DFT-LDA run on rock-salt tin monoselenide in Fm3̄m, cubic, (110) surface plane, 6.3 Å thick layer finished: work function = 4.3 eV; vs lab value: SnSe (Pnma): work function 3.9 eV
DFT (PBEsol) run on hexagonal NbSiC₂ in P6₃mc, hexagonal, (101̄0) surface plane, 8.3 Å thick layer finished: work function = 4.6 eV
vdW-DF-C09 run on rhombohedral Nb₂CS₂ in R3̄m, rhombohedral, isolated sheet, number of layers: 2 finished: work function = 5.6 eV
DFT (PBEsol) run on monoclinic nickel trialuminide in C2/m, monoclinic, (010) surface plane, 6.9 Å thick layer finished: work function = 4.2 eV
DFT (PBE) run on hexagonal ZrMoN₂ in P6̄m2, hexagonal, (112̄0) surface plane, 7.3 Å thick layer finished: work function = 2.8 eV
r2SCAN meta-GGA run on Cs2NF in Imm2, (100) surface, 3.7 Å film finished: work function = 4.1 eV
DFT (PBEsol) run on hexagonal NiFe in P6̄m2, hexagonal, (112̄0) surface plane, 8.6 Å thick layer finished: work function = 4.4 eV
DFT (PBE) run on CdI2-type FeBr2 in P-3m1, sheet, 1 layer finished: work function = 5.1 eV